Computed values

compound, symmetry, method, ΘD (elastic) [K]
YScAl2, P4/mmm, vdW-DF-cx, 380.2
Y3Zn2Ga, C2/m, r²SCAN, 308.9
MnCo2, Cmcm, r²SCAN, 630.6
MnRh6Cd5, Cmmm, PET-OMat-S (machine-learned potential), 280.0
Sc4Tl3InSe8, R-3m, PBEsol, 239.7
Li2CdSiTe3Se, Cm, r²SCAN, 190.2
Ba2SrSnO, P4/mmm, AM05, 246.8
Zr2Nb3MoN6, Amm2, PET-OMAD-S (machine-learned potential), 632.4
Al5N2PSbAs, Cm, SevenNet-l3i5 (machine-learned potential), 354.5
Sc2IrNi2Pt, C2/m, r²SCAN, 354.1
K4Mg4As2BiSb, I4mm, HSE06, 238.6
CaZnGe2N4, I-4, PBEsol, 472.1
Mg2Cd2SeTe3, Pm, PBEsol, 172.8
Cu2HfS3, C2/m, PBEsol, 261.4
Ag3Al2GaS6, P31m, r²SCAN, 322.1
Zr2RuRh, Amm2, PET-OMAD-S (machine-learned potential), 315.9